DFT results

cubic KBaV2O6 [Fm-3m, no. 225] was studied in HSE (remark: without LO-TO splitting), where its highest optical phonon frequency at Γ equals 730 cm-1.

rhombohedral CdGa4P4Se [R3m, no. 160] was studied in r²SCAN (remark: without LO-TO splitting), where its highest optical phonon frequency at Γ equals 375 cm-1.

Within BEEF-vdW, monoclinic Zn3BiI3 [Pm, no. 6] is found to have a formation energy from the elements of -0.48 eV atom⁻¹.

Within optB86b-vdW, orthorhombic Be4SO3 [Amm2, no. 38] (biaxially strained by -1% in the (001) plane) is found to have an elastic strain energy of 1.988 meV per atom and a mean in-plane stress σ∥ (positive = tensile) of -3.320 GPa.

rhombohedral Ba2AgO2Br [R-3m, no. 166] was studied in r²SCAN (remark: without LO-TO splitting), where its highest optical phonon frequency at Γ equals 537 cm-1.

orthorhombic NbV2Si6 [C222, no. 21] was studied in GGA-PBEsol, where its Debye temperature from elastic constants equals 754.4 K.

Within PBEsol+D3(BJ), rhombohedral Sr2AuO2Br [R-3m, no. 166] is found to have a mean clamped-ion dielectric constant of 3.937, a long-wavelength refractive index n∞ averaged over polarisation directions of 1.984 and a Δn (ne − no) of 0.003.

Within GGA-PBEsol, NbCo3S4 [P-43m] (remark: not the ground state; doubtful: the run may have ended in a false, metastable or unconverged electronic or spin state) is found to have a magnetization M of 0.69 μB/atom.

orthorhombic RbKSe [Pnma, no. 62] was studied in MACE-MPA-0 (machine-learned potential), where its formation energy from the elements equals -1.08 eV atom⁻¹.

Ca2PdNiZn [Imm2] (at 5 GPa) was studied in HSE12, where its theoretical band gap equals 0.00 eV.

tetragonal Rb2MgI4 [I4/mmm, no. 139] was studied in HSE, where its theoretical direct band gap equals 3.814 eV.

L12 Ni3Pd was studied in TPSS, where its density of states within about 0.2 eV of the Fermi energy equals 1.515 states/eV per atom, its average Fermi velocity equals 2.644 10⁵ m/s, its DOS spin polarization near EF equals -77.74 % and its highest spin moment of any atom equals 0.729 μ_B.